| formula | space group | case | method | result |
|---|---|---|---|---|
| Th3RuTe2 | No. 12 | (021)-oriented surface | r2SCAN meta-GGA | electron work function 3.4 eV |
| Li18PdTa17O36 | No. 156 | - | r2SCAN meta-GGA | site magnetic moment (max.) 0.08 μB |
| InS | No. 58 | substitutional Zn impurity at the In site (ZnIn) | r2SCAN, against HSE06's band edges | EC − ED 1.58 eV; acceptor ionization energy ΔEA from the valence band edge 0.62 eV; ionization energy of the deepest defect level, measured from the nearer band edge 0.62 eV |
| As2Te2S | No. 166 | - | a fit to the RPA's screening (on r2SCAN's bands) | screening wave vector 1.26 Å⁻¹ |